Simulation summary

rev-vdW-DF2//r2SCAN+rVV10 predicts that the reaction O-H* + B(OEt)3 → O-B(OEt)2* + EtOH (first ligand exchange) on hydroxylated α-cristobalite SiO₂(101) with 4.9 single silanols per nm² (1.63 nm² supercell) (remark: not checked against measurements) has a binding energy before reaction (negative if bound) of -0.96 eV, an E_rxn (separated products vs. separated reactants) of -0.30 eV, an E(separated products, best site found) − E(separated reactants) of -0.45 eV, a ΔE_rxn from the separated reactants to the adsorbed products, prior to desorption of -0.84 eV and a desorption energy of the gas-phase product of 0.54 eV. B2GP-PLYP-D3(BJ)//ωB97X-D3(BJ) gives gaseous MgEt(OH) (name: ethyl(hydroxo)magnesium) (remark: not checked against measurements) a vertical ionisation energy (VIE) of 8.96 eV, an adiabatic ionization potential of 8.22 eV, an adiabatic electron affinity EA_ad of 0.16 eV and a vertical photodetachment energy of the anion of 0.62 eV. r2SCAN+rVV10 gives iPrOH adsorbed on bare NiSi(010), in the setting Pnma, whose b is the shortest axis (coverage 0.89 per nm², intact) (remark: the thin slab distorts; the surface is metastable, as it has a lower form) an adsorbate net charge from Bader analysis of -0.13 e and a ΔΦ_ads of -0.98 eV. harmonic transition-state theory on RPBE//rev-vdW-DF2 predicts that CH₃NHC* → CH₃NC* + H* on Cu(111) has a log10 of the forward rate coefficient in s⁻¹ at 200 °C of -2.0, a log10 of the forward rate coefficient in s⁻¹ at 300 °C of 0.6, a log10 of the forward rate coefficient in s⁻¹ at 400 °C of 2.5 and a log₁₀(k_−1/s⁻¹), reverse step, per site with θ = 1 for each reacting adsorbate, T = 300 °C of -2.0. ωB97M-V/SMD//B3LYP-D4 predicts that Si–O bond cleavage in SiF₃-OSiH₃ (SiO₂ cluster model) by two HF molecules in aqueous solution (3 more waters included explicitly, 1 mol dm⁻³ etchant with its components already associated, proceeds associatively) (remark: this method missed its lab check) has an electronic complexation energy (reactant complex minus separated reactants) of -26.9 kJ mol⁻¹, a TS1 electronic energy relative to infinitely separated reactants (Si-F bond forming, H transferring) of -23.9 kJ mol⁻¹, a first-intermediate (adduct) electronic energy relative to the free reactants of -59.2 kJ mol⁻¹, an electronic energy of the second transition state relative to the separated reactants (Si-F forms and 2 H transfers) of -41.5 kJ/mol, an electronic energy of the addition intermediate Int2 relative to the separated-reactant asymptote of -84.9 kJ mol⁻¹ and an E_el(TS3, Si–O breaking and H transfer) − E_el(separated reactants) of -62.3 kJ mol⁻¹. transition-state theory on rev-vdW-DF2//r2SCAN+rVV10 predicts that tricarbonyl(2,3-dimethylbutadiene)ruthenium adsorbed on Ru(0001), with a quarter layer of O in hcp hollows (2×2) (1.01 nm² cell) (remark: not checked against measurements) has an Arrhenius E_a for molecular desorption at 250 °C of 3.06 eV, a log10 of the rate constant for non-dissociative desorption in s⁻¹ at 150 °C of -14.7, a log10 of the rate constant for non-dissociative desorption in s⁻¹ at 250 °C of -7.7, a log10 of the rate constant for non-dissociative desorption in s⁻¹ at 350 °C of -3.0 and a log10 of the rate constant for non-dissociative desorption in s⁻¹ at 450 °C of 0.4. DFT (PBEsol) gives an SnS-type monolayer of SnSe (at -4% biaxial strain, relaxed from a polar start) (remark: not checked against measurements; it has no polar well) an E_v vs. top-surface vacuum level of -4.232 eV and a conduction band edge with respect to the vacuum level above the slab of -3.313 eV. optB88-vdW//rev-vdW-DF2 predicts that the reaction MoCp2Cl2* + O* → Mo(cyclo[CCHCHCHCH])CpCl2* + OH* on Mo(110) (remark: this method puts whole depositions too far uphill) has a reaction energy with each species adsorbed separately of -2.60 eV. ωB97M-V//PBE0-D3(BJ) gives the gas-phase reaction WCl(NH2)5 → WCl(NH2)4 + NH2 (remark: not checked against measurements) a bond dissociation energy at 298 K (as an enthalpy) of 182.4 kJ mol⁻¹, a reaction Gibbs free energy at 298 K and 1 bar of 127 kJ mol⁻¹, a reaction Gibbs free energy at 500 K and 1 bar of 90 kJ mol⁻¹ and a reaction Gibbs free energy at 700 K and 1 bar of 53 kJ mol⁻¹. PBEsol on r2SCAN+rVV10 geometries predicts that a free-standing (010) film of 8 cation layers cut from polar orthorhombic (Pca21) HfO2 (polar axis c, with 2 H2O taken up on each face per 26 Å² cell) (remark: not checked against measurements) has a relative energy ΔE taking the bulk m-phase (P21/c) and isolated H₂O at 0 K as zero of 19.1 meV per cation and an energy of the parent bulk crystal relative to the bulk monoclinic (P21/c) phase of 60.0 meV per cation. DD-r2SCAN gives a Te-for-O substitution in monoclinic O₂Zr [P2₁/c] (oxygen site having 4 zirconium neighbours, mean distance 2.21 Å, excess of spin-up over spin-down worth 0 μB at charge +6 and 1 μB at charge +5) (remark: it has rearranged away from the named sites; one charge is never the lowest (negative U); an unsure charge correction; such values missed their lab check) an E_rel (q = +6, from the q = +5 geometry) of 1.79 eV and an E_rel (q = +5, from the q = +6 geometry) of 2.23 eV. r2SCAN meta-GGA gives wurtzite AlN with Ga on 16.7% of the cation sites and Lu on 16.7% of the cation sites (stress-free, one quasi-random Al32Ga8Lu8N48 cell, single domain) (remark: the same calculation in r2SCAN+rVV10 missed its lab check) a piezoelectric coefficient d33 of 8.2 pm/V, a piezoelectric coefficient d31 of -3.3 pm/V, a piezoelectric coefficient d15 of -3.1 pm/V and an effective d33,f of a film clamped by its substrate, along c of 5.52 pm/V. ωB97M(2)//PBE0-D3(BJ) predicts that the gas-phase reaction AlH2(SH) → AlH + H2S (remark: not checked against measurements) has a ΔH‡ (298 K), one step of 290.4 kJ mol⁻¹. PBEsol + non-self-consistent spin-orbit coupling on rescaled r2SCAN geometries gives a freestanding 0.27-nm-thick (110)-oriented thin film of Ir [Fm-3m] (2 atomic layers thick, [001] transport direction, T = 300 K) (remark: not checked against measurements) a ballistic conductance per width G/W at -0.2 eV relative to the Fermi level of 3.10 G₀/nm, a ballistic conductance per width G/W at -0.1 eV relative to the Fermi level of 3.48 G₀/nm, a ballistic conductance per width G/W at +0.1 eV relative to the Fermi level of 4.44 G₀/nm and a ballistic conductance per width G/W at +0.2 eV relative to the Fermi level of 4.90 G₀/nm. optB88-vdW//rev-vdW-DF2 predicts that the reaction Rh(C2H4)2* → Rh(C2H4)* + C2H4* on Al/Rh-terminated RhAl(110) (remark: this method puts whole depositions too far uphill) has a reaction energy with each species adsorbed separately of 0.05 eV. ωB97M-V//ωB97X-D3(BJ) gives the gas-phase dissociative electron attachment e⁻ + HfF(NMe2)2 → Hf(NMe2)2 + F⁻ (remark: not checked against measurements) a thermochemical threshold E_th(0 K) of 3.31 eV. PBE0-D3(BJ) predicts that the gas-phase reaction HfCl2(OiPr)2 → HfCl2(OiPr) + OiPr (remark: not checked against measurements) has a bond dissociation energy at 298 K (as an enthalpy) of 495.1 kJ mol⁻¹ and a reaction entropy at 298 K and 1 bar of 186 J/(mol K). PBE0-D3(BJ)//ωB97X-D3(BJ) predicts that the gas-phase dissociative ionization e⁻ + In(SH)2 → In(SH) + SH⁺ + 2 e⁻ (remark: not checked against measurements) has a thermochemical threshold E_th(0 K) of 11.83 eV. binary-encounter-Bethe (BEB) theory on Hartree-Fock orbitals with an ωB97M-V threshold predicts that gaseous Hf(SiH3)4 (name: tetrakis(silyl)hafnium) (remark: not checked against measurements; Hartree-Fock's electronic state may differ from DFT's) has a 10 eV total electron ionisation (EI) cross-section of 0.671 Å², a 12 eV total electron ionisation (EI) cross-section of 2.10 Å², a 15 eV total electron ionisation (EI) cross-section of 5.68 Å², a 20 eV total electron ionisation (EI) cross-section of 11.7 Å², a 30 eV total electron ionisation (EI) cross-section of 19.2 Å² and a 50 eV total electron ionisation (EI) cross-section of 23.2 Å². r2SCAN+rVV10 gives XeF2 adsorbed on hydroxylated wurtzite ZnO(10-10), with 3.0 terminal OH, 3.0 bridging OH and 3.0 H2O per nm² (coverage 0.75 per nm², intact) (remark: at best metastable, as a reacted form is lower in r2SCAN+rVV10) an adsorbate net charge from Bader analysis of -0.02 e and a VL shift upon adsorption of 0.01 eV. rev-vdW-DF2 gives gallium incorporated at one Si lattice site 4.4 Å beneath the Si-terminated (112) surface of WSi₂ (tetragonal) (remark: this method missed its lab check on pure metals) a ΔE_sub (Ga from GaH₃(g) − 3/2 H₂(g), Si to Si(s)) of -0.84 eV. RPBE//rev-vdW-DF2 gives the reaction CH2N* → CH2* + N* on Si-terminated TiSi(210) (axes b < c < a) a reaction barrier measured from the adsorbed reactant of 1.59 eV. LAK on r2SCAN geometries gives an In atom (bonded to 6 O; 3.39 Å from the defect) at interstitial H (charge -1; as a hydroxyl; nearest metals Ga at 2.4 Å, In at 2.6 Å, Ga at 2.9 Å, Ga at 3.0 Å and Ga at 3.1 Å) in amorphous In-Ga oxide (In:Ga = 1:1) (remark: such values missed their lab check, which had only other elements; a learned potential made the glass; metals trap two of the electrons, and in HSE06 such forms are almost never as stable as charge +1; includes a lasting rearrangement of the glass) a C_Q(¹¹⁵In) of -183 MHz. scalar-relativistic LDA gives the Br + Kr system (two neutral atoms in free space) (lowest state found, referenced to the free atoms) (remark: not checked against measurements) a V(r = 0.7 Å) of 631.7 eV, a V(r = 0.8 Å) of 385.5 eV, a V(r = 0.9 Å) of 249.3 eV, a V(r = 1 Å) of 166.6 eV, a V(r = 1.1 Å) of 112.3 eV and a V(r = 1.2 Å) of 75.87 eV. r2SCAN+rVV10 predicts that polar orthorhombic (Pca21) ZrO₂ with Gd on 12.5% of the cation sites and compensating vacancies on 3.12% of the O sites ((111) film, 0% biaxial strain, Zr₂₈Gd₄O₆₂ SQS cell, single domain, axis 1 = long axis, axis 3 ∥ P (fluorite reference)) (remark: not checked against measurements; a more distorted form of the stress-free polar phase is lower) has a piezoelectric coefficient e31 of -0.14 C/m², a piezoelectric coefficient e32 of -1.12 C/m², a piezoelectric coefficient e15 of 0.04 C/m² and a piezoelectric coefficient e24 of 0.85 C/m². r2SCAN+rVV10 gives a perovskite cell of 4 SrTiO₃ units with 1 of its titanium atoms replaced by zirconium (P1 structure, (001) film constrained to the SrMoO₃ lattice) (remark: not checked against measurements; for one orientation of the dopants) a VBM O fraction of 0.97, a fraction of Ti character at the bottom of the conduction band of 0.90 and a fraction of O character at the bottom of the conduction band of 0.08. harmonic transition-state theory on rev-vdW-DF2 predicts that the reaction CO* → C* + O* on Al-terminated θ-CuAl2(001) precovered with 10.9 O per nm² (1.46 nm² cell) (remark: this method missed its lab check on clean surfaces' barriers; the surface itself rearranges; the layer rearranges into a higher form than its reference, and a lower one may exist; an adsorbed state may be short-lived; the layer has a lower arrangement that the search missed; the saddle has no imaginary mode on a rigid slab; may include a further rebuilding of the surface; the saddle is mainly another motion than the bond's breaking) has a log10 of the forward rate coefficient in s⁻¹ at 200 °C of 7.3, a log10 of the forward rate coefficient in s⁻¹ at 300 °C of 8.2 and a log10 of the forward rate coefficient in s⁻¹ at 400 °C of 8.9. r2SCAN+rVV10 gives an Al atom (bonded to 3 C, and to O of the surface) of intact adsorbed AlEt3 on Al₂O₃ (amorphous, 7.2 surface OH per nm²) (surface coverage 0.90 nm⁻²) (remark: one small patch, and a learned potential made the glass; the surface is metastable, as it has a lower form) a shortest Al–C bond of 1.99 Å, a maximum Al–C bond length of 2.02 Å, an adsorbate–surface Al–O bond length of 1.89 Å and a vertical distance above the highest heavy atom of the adsorbate-free surface of 0.9 Å. HSE06-D3//r2SCAN+rVV10 gives HfI₄ adsorption on OH- and H-covered Si(100)-2×1, one OH and one H per dimer, all OH on the same side of the row (intact molecule, surface coverage 0.85 nm^-2) (remark: not checked against measurements) an adsorbate binding energy E_b (more negative = stronger binding) of -1.46 eV. r2SCAN meta-GGA predicts that Fe on a lattice site in face-centered cubic Au (remark: a doubtful electronic state; the same calculation in PBEsol missed its lab check) has a one third of the trace of the isotropic elastic dipole tensor, Tr(P)/3 (positive if the defect expands the lattice) of -3.3 eV. scalar-relativistic LDA gives the Mo + In system (two neutral atoms in free space) (lowest-energy state found, separate α and β spatial orbitals) (remark: unlike r2SCAN's) a number of excess majority-spin electrons at a distance of 2 Å of 3. RPBE predicts that nitrogen diffusing along a symmetric Σ3 (111)[1-10] tilt boundary in FCC rhodium (remark: the same calculation in r2SCAN missed its lab check) has a segregation energy from the energetically most favorable site in bulk rhodium (negative if exothermic) of 0.00 eV.